DFT results

hexagonal Cu2Ta (P63/mmc, No. 194) by HSE06 hybrid DFT => E_form 0.3 eV per atom
tetragonal CuZnAu2Sc2 (I4/mmm, No. 139) by r2SCAN meta-GGA => E_form -0.6 eV per atom
tetragonal Ni2Ta5 (I4/mmm, No. 139) by GGA-PBEsol => E_form -0.1 eV per atom
orthorhombic Nb2CaBaB8 (Immm, No. 71) by optB88-vdW (remark: doubtful: it includes the strain energy of another functional's geometry) => E_form -0.5 eV per atom
rhombohedral Cs3SbS3 (R3m, No. 160) by PET-MAD-S 1.6+D3(BJ) (machine-learned potential) => E_form -1.2 eV per atom
Mg3Zn3GeO8 (C2/m) by r²SCAN+D3(BJ) => E_form -2.2 eV per atom
CuBS2 (I-42d) by HSE06 hybrid DFT (remark: doubtful: it includes the strain energy of another functional's geometry) => E_form -0.5 eV per atom
cubic Laves phase Ir2La by r2SCAN meta-GGA => E_form -0.8 eV per atom
triclinic GaAl3PAs2Sb (P1, No. 1) by SevenNet-0+D3(BJ) (machine-learned potential) => E_form -0.3 eV per atom
trigonal Pt2TiSe4Te2 (P-3m1, No. 164) by r²SCAN+rVV10 => E_form -0.7 eV per atom
tetragonal ScYSi (I4/mmm, No. 139) by r2SCAN meta-GGA => E_form -0.7 eV per atom
RbCo2P2 (I4/mmm) by RPA@r²SCAN (remark: doubtful: it includes the strain energy of another functional's geometry) => E_form -0.5 eV per atom
rhombohedral Al2GaSc2N5 (R3m, No. 160) by r2SCAN meta-GGA => E_form -1.4 eV per atom
Zr3TiZn2N2 (Pm) by r²SCAN+rVV10 => E_form -1.1 eV per atom
tetragonal In4AuNi (P4/mmm, No. 123) by OFR2 (remark: doubtful: it includes the strain energy of another functional's geometry) => E_form -0.2 eV per atom
trigonal Sn2AuNi (P-3m1, No. 164) by RPA@r²SCAN => E_form -0.2 eV per atom
cubic RuV2Ta (F-43m, No. 216) by PET-OMat-S (machine-learned potential) => E_form -0.2 eV per atom
trigonal Mg2SrP2 (P-3m1, No. 164) by AM05 => E_form -1.0 eV per atom
NbCu5 (F-43m) by GGA-PBEsol => E_form 0.1 eV per atom
tetragonal MnLaAs (P4/nmm, No. 129) by vdW-DF-C09 => E_form -0.6 eV per atom
Ta2HfB6 (P6/mmm) by SevenNet-0 (machine-learned potential) => E_form -0.8 eV per atom
hexagonal Al3Ga2CuMg3 (P-62m, No. 189) by r²SCAN+SOC => E_form -0.2 eV per atom
trigonal In3PAs2 (P3m1, No. 156) by SCAN (remark: doubtful: it includes the strain energy of another functional's geometry) => E_form -0.3 eV per atom
orthorhombic Nb4CN3 (Amm2, No. 38) by vdW-DF3-opt1 => E_form -1.2 eV per atom
rhombohedral YInSc2N4 (R3m, No. 160) by PET-OMat-S (machine-learned potential) => E_form -1.3 eV per atom
monoclinic ThCdK2Te2S2 (P2/m, No. 10) by GGA-PBEsol => E_form -1.2 eV per atom
HfV3P2 (I4mm) by r2SCAN meta-GGA => E_form -0.9 eV per atom
Mg2Sc2Cd3Zn (P-4m2) by GGA-PBEsol => E_form -0.3 eV per atom
In3GaTe4I4 (P1) by optB86b-vdW (remark: doubtful: it includes the strain energy of another functional's geometry) => E_form -0.5 eV per atom
monoclinic BiScSe3 (P21/m, No. 11) by mBEEF => E_form -1.1 eV per atom
hexagonal AuSrSi (P63/mmc, No. 194) by r²SCAN+SOC => E_form -0.7 eV per atom
monoclinic Sr3Ba3As2PBr3 (Cm, No. 8) by r2SCAN meta-GGA => E_form -1.9 eV per atom